First-principles data

| crystal | space group | case | method | lowest optical-branch frequency at the BZ center (negative for an imaginary mode) [cm-1] |
|---|---|---|---|---|
| Au1 In1 O2 | R-3m | - | GGA-PBEsol | 96.00 |
| Bi2 K2 Na2 Zn1 | R-3m | - | PET-OMat-S (machine-learned potential) | 11.41 |
| C5H9NO3S | P1 | at 3 GPa | HSE06+D3(BJ) | 89.57 |
| Ag1 Cu2 Pt2 | I4mm | - | EAM (force field) | 73.46 |
| C3H9ISn | P21/m | at 1.5 GPa | r2SCAN+D3(BJ) | -121.8 |
| Ge2 S1 Te1 | R3m | +1.5% biaxial strain in the (0001) plane, other dimensions held | optB88-vdW | 53.96 |
| C1 Li1 Ru3 | Pm-3m | - | SevenNet-l3i5 (machine-learned potential) | -78.02 |
| Ge1 Nb2 Ni2 Si1 | Pmc21 | - | PET-OMat-S (machine-learned potential) | 95.41 |